NiSn6Bi in C2/m by PBEsol (remark: without LO-TO splitting) -> highest optical phonon frequency at Γ 246 cm-1
Pt3Ni5 in P4/mmm by r2SCAN (remark: without LO-TO splitting) -> highest optical phonon frequency at Γ 251 cm-1
MgSc2Hf in R-3m by SevenNet-0 (machine-learned potential) (remark: without LO-TO splitting) -> highest optical phonon frequency at Γ 167 cm-1
TaMnCo2 in Fm-3m by PBEsol (remark: without LO-TO splitting) -> highest optical phonon frequency at Γ 253 cm-1
MgY5Sc4 in P4/mmm by MACE-MPA-0 (machine-learned potential) (remark: without LO-TO splitting) -> highest optical phonon frequency at Γ 185 cm-1
ZrTaN3 in Pnma by PET-MAD-S 1.6 (machine-learned potential) (remark: without LO-TO splitting) -> highest optical phonon frequency at Γ 765 cm-1
Zr4N3 in I4/mmm by PBEsol (remark: without LO-TO splitting) -> highest optical phonon frequency at Γ 572 cm-1
W2IrRh in P4/mmm by PET-OMat-S (machine-learned potential) (remark: without LO-TO splitting) -> highest optical phonon frequency at Γ 187 cm-1
IrRh2Zn in I4/mmm by PET-OMAD-S (machine-learned potential) (remark: without LO-TO splitting) -> highest optical phonon frequency at Γ 236 cm-1
FeCo4 in P-3m1 by EAM (force field) (remark: without LO-TO splitting) -> highest optical phonon frequency at Γ 315 cm-1
Co2PtNi2 in I4/mmm by EAM (force field) (remark: without LO-TO splitting) -> highest optical phonon frequency at Γ 297 cm-1
Hf2Ta2C3 in R3m by PET-OMAD-S (machine-learned potential) (remark: without LO-TO splitting) -> highest optical phonon frequency at Γ 676 cm-1
MgZr2Ir3 in P4/mmm by PET-OMat-S (machine-learned potential) (remark: without LO-TO splitting) -> highest optical phonon frequency at Γ 338 cm-1
Ti2TaIr in P4/mmm by PBEsol (remark: without LO-TO splitting) -> highest optical phonon frequency at Γ 299 cm-1
Ta2Rh in I4/mcm by PET-OMAD-S (machine-learned potential) (remark: without LO-TO splitting) -> highest optical phonon frequency at Γ 308 cm-1
LiBaAlF6 in P312 by PBEsol (remark: without LO-TO splitting) -> highest optical phonon frequency at Γ 579 cm-1
TaSn3S4Se4 in Pm by rVV10 (remark: without LO-TO splitting) -> highest optical phonon frequency at Γ 350 cm-1
MgZn4S4Te in R3m by PBEsol (remark: without LO-TO splitting) -> highest optical phonon frequency at Γ 376 cm-1
Ga2Al3As3Sb2 in Imm2 by PBEsol (remark: without LO-TO splitting) -> highest optical phonon frequency at Γ 361 cm-1
Ga3NPSb in P3m1 by PBEsol (remark: without LO-TO splitting) -> highest optical phonon frequency at Γ 558 cm-1
BaHfAs2 in P63/mmc by PBEsol (remark: without LO-TO splitting) -> highest optical phonon frequency at Γ 199 cm-1
CrIr5 in Amm2 by r2SCAN (remark: without LO-TO splitting) -> highest optical phonon frequency at Γ 263 cm-1
PtCu2Al in F-43m by MACE-MPA-0 (machine-learned potential) (remark: without LO-TO splitting) -> highest optical phonon frequency at Γ 260 cm-1
NaTl2CrCl6 in P-3m1 by PBEsol (remark: without LO-TO splitting) -> highest optical phonon frequency at Γ 334 cm-1
Rb2PdPtO4 in Amm2 by PBEsol (remark: without LO-TO splitting) -> highest optical phonon frequency at Γ 623 cm-1
Ca6NiAs2 in P-62m by PBEsol (remark: without LO-TO splitting) -> highest optical phonon frequency at Γ 244 cm-1
SnSi3C2Ge2 in P3m1 by MACE-MPA-0 (machine-learned potential) (remark: without LO-TO splitting) -> highest optical phonon frequency at Γ 646 cm-1
Sc2Ni6B in Fm-3m by PBEsol (remark: without LO-TO splitting) -> highest optical phonon frequency at Γ 626 cm-1
Y2PdGa2 in C2/m by PBEsol (remark: without LO-TO splitting) -> highest optical phonon frequency at Γ 220 cm-1
ScV2B6 in P6/mmm by PBEsol (remark: without LO-TO splitting) -> highest optical phonon frequency at Γ 986 cm-1
Sc6Sn2N in Fm-3m by PBEsol (remark: without LO-TO splitting) -> highest optical phonon frequency at Γ 473 cm-1
Mg2NbIr in F-43m by PBEsol (remark: without LO-TO splitting) -> highest optical phonon frequency at Γ 347 cm-1